Within ωB97M-V//r2SCAN+rVV10, ZnEt2 adsorbed on hydroxylated monoclinic ZrO2(001), with 7.5 bridging OH per nm² (coverage 0.93 × 10¹⁴ cm⁻², molecular state) (remark: not checked against measurements) is found to have an adsorption energy, defined as E(adsorbate/surface) − E(surface) − E(free adsorbate) of -1.20 eV.
adsorbed SiCl2 on the mixed Ru/Si-terminated (110) surface of CsCl-type RuSi with a precoverage of 14.4 Si atoms per nm² (0.97 nm² surface supercell) was studied in rev-vdW-DF2 (remark: this method missed its lab check on clean surfaces; the surface itself rearranges), where its energy of adsorption (negative = exothermic) equals -1.76 eV and its adsorption energy relative to that on the clean surface (positive = destabilized) equals 0.78 eV.
Within RPBE//rev-vdW-DF2, Al(CH3)2Cl on PF3-covered, Al-terminated RuAl(100) (PF3 coverage 1.9 nm⁻²) (1.07 nm² surface supercell) (remark: the same calculation in rev-vdW-DF2 missed its lab check on clean surfaces; an adsorbed state may be short-lived) is found to have an energy of adsorption (negative = exothermic) of -0.86 eV and an adsorption energy relative to that on the clean surface (positive = destabilized) of 0.02 eV.
BCl3 on hydroxylated α-Al2O3(0001) (5.1 terminal OH, 5.1 bridging OH per nm²) (coverage 0.73 × 10¹⁴ cm⁻², molecular state) was studied in rev-vdW-DF2//r2SCAN+rVV10 (remark: not checked against measurements; at best metastable, as a reacted form is lower in r2SCAN+rVV10), where its adsorption energy, defined as E(adsorbate/surface) − E(surface) − E(free adsorbate) equals -1.18 eV.
SiH2Cl2 on CH3O-covered, Si-terminated NbSi2(10-12) (CH3O coverage 7.8 nm⁻²) (1.53 nm² surface supercell) was studied in r2SCAN+rVV10//rev-vdW-DF2 (remark: the same calculation in rev-vdW-DF2 missed its lab check on clean surfaces; the surface itself rearranges; an adsorbed state may be short-lived; it may split as it lands), where its energy of adsorption (negative = exothermic) equals -0.29 eV.
EtSH adsorbed on α-quartz SiO2(10-10) with 7.6 vicinal silanols per nm² (coverage 0.76 × 10¹⁴ cm⁻², molecular state) was studied in ωB97M-V//r2SCAN+rVV10 (remark: the same calculation in r2SCAN+rVV10 missed its lab check), where its adsorption energy, defined as E(adsorbate/surface) − E(surface) − E(free adsorbate) equals -0.49 eV.
HCN adsorbed on the Ir(111) surface precovered with 3.9 × 10^14 N atoms/cm² (1.03 nm² surface supercell) was studied in optB88-vdW//rev-vdW-DF2 (remark: the same calculation in rev-vdW-DF2 missed its lab check on clean surfaces), where its energy of adsorption (negative = exothermic) equals -1.04 eV and its adsorption energy relative to that on the clean surface (positive = destabilized) equals 0.24 eV.
Within r2SCAN+rVV10, SiHMe3 adsorbed on bare GaAs(110) (coverage 0.74 × 10¹⁴ cm⁻², molecular state) (remark: this method missed its lab check) is found to have an adsorption energy, defined as E(adsorbate/surface) − E(surface) − E(free adsorbate) of -0.69 eV.
Within RPBE//rev-vdW-DF2, H2O2 adsorbed on a Rh(111) slab already carrying 2.5 Me-amd per nm² (1.57 nm² cell, Me-amd: N,N'-dimethylacetamidinate) (remark: the same calculation in rev-vdW-DF2 missed its lab check on clean surfaces) is found to have an energy of adsorption (negative = exothermic) of -0.16 eV.
Within rev-vdW-DF2, atomic F adsorbed on Si-terminated C54-TiSi2(111) precovered with 13.2 F per nm² (1.36 nm² cell) (remark: this method missed its lab check on clean surfaces; the surface itself rearranges; the layer rearranges into a lower form than its reference; the layer has a lower arrangement that the search missed; the search may have missed a lower arrangement of the layer; may include a further rebuilding of the surface; the layer is metastable) is found to have an energy of adsorption (negative = exothermic) of -5.89 eV.
Within optB88-vdW//rev-vdW-DF2, SiH3Cl adsorbed on Co/Si-terminated CoSi(100) precovered with 3.2 Me-amd per nm² (1.56 nm² cell, Me-amd: N,N'-dimethylacetamidinate) (remark: the same calculation in rev-vdW-DF2 missed its lab check on clean surfaces; the surface itself rearranges; the layer rearranges into a higher form than its reference, and a lower one may exist; it may split as it lands; the layer has a lower arrangement that the search missed) is found to have an energy of adsorption (negative = exothermic) of -0.66 eV.
Within rev-vdW-DF2, enol Hacac on the unpassivated copper (110) surface (coverage 0.93 × 10¹⁴ cm⁻², molecular state) (remark: the same calculation in r2SCAN+rVV10 missed its lab check) is found to have an adsorption energy, defined as E(adsorbate/surface) − E(surface) − E(free adsorbate) of -0.83 eV.